First-principles data

PBE0+D3(BJ)-ATM gives ordered Al0.5Ga0.5VSe4 in C2 (+1.5% biaxial (001) strain at constant perpendicular cell length) a calculated smallest direct gap of 1.640 eV.

HSE06 predicts that 15R-SiC in R3m ((0001) in-plane biaxial strain of -1%) has a calculated smallest direct gap of 4.301 eV. As measured, unstrained SiC (3C, F-43m) has a smallest direct gap of 6.0 eV (298 K).

optB88-vdW gives hexagonal La2O2S a calculated smallest direct gap of 3.457 eV.

HSE06@PBE gives ordered Al0.75In0.25P in P-43m ((001) in-plane biaxial strain of -0.5%) a calculated smallest direct gap of 2.376 eV.

LAK predicts that ordered PbZr0.5Ti0.5O3 in P4/mmm (starting from the P4/mmm structure) has a calculated smallest direct gap of 2.209 eV.

B3LYP predicts that Na2NiO2 in Immm ([100] axis strained uniaxially by +2%) has a calculated smallest direct gap of 3.897 eV.

PBE+U gives Li2ZnOSe in P4/mmm (+2.4% uniaxial strain along [100]) a calculated smallest direct gap of 0.357 eV.

WC predicts that alpha-LiGaO2 ([0001] axis strained uniaxially by -1.5%) has a calculated smallest direct gap of 4.145 eV. When unstrained LiGaO2 (orthorhombic, Pna21) is measured, the band gap is 5.6 eV.